Simulation summary

When LaNb7O12 (space group P21/c) is calculated with DFT-r2SCAN, the magnetization M is 0.00 μ_B/atom.